Computed values

Calculations on the In_Ge–V_Ge pair in Ge (measured cell parameters, q = 0, total spin 1/2, roughly C2h) with HSE06 (remark: probably depends on the cell's size; sensitive to the k-mesh) yield a net unpaired spin on all germanium atoms combined of 1.00 electrons and a net unpaired spin on all indium atoms combined of 0.00 electrons.
With HSE06, we obtain for Pd_Si in zinc-blende SiGe (chemically ordered alloy, defect charge +1, spin state S = 1/2, approximate point group C3v) (remark: sensitive to the k-mesh) a net unpaired spin on all germanium atoms combined of 0.55 electrons, a net unpaired spin on all palladium atoms combined of 0.20 electrons and a net unpaired spin on all silicon atoms combined of 0.25 electrons.